| formula | symmetry | system | functional | surface energy [J/m^2] |
|---|---|---|---|---|
| Mg4PdAu3 | R-3m | (0001) surface plane, top layer a half-occupied layer of Au, then Mg, Au and Mg | r2SCAN | 1.02 |
| CaLaRh2N2 | P-4m2 | (100) surface plane, top layer a half-occupied layer of CaLaN, then Rh2N | r2SCAN | 1.57 |
| Ba2SrO3 | Fddd | (102) surface, ending in half a plane of Ba2O2 over BaSrO2 | r2SCAN | 0.61 |
| C4H14CdCl4N2 | P21/c | (010) surface plane, top layer Cl, then H | r²SCAN+rVV10 | 0.23 |
| K2Y4Cu4Se9 | C2/m | (100) surface plane, top layer a half-occupied layer of Se, then K | r2SCAN | 0.44 |
| SrCu2S2 | Pnma | (001) surface plane, top layer SrS, then Cu | r2SCAN | 0.81 |
| olivine FePO4 | - | (110) surface plane, top layer a half-occupied layer of O, then Fe, a half-occupied layer of O and P | r²SCAN+U | 0.96 |
| Sc3NiAl3Ge2 | P-62m | (10-10) surface plane, top layer Sc, then Ge | r2SCAN | 1.25 |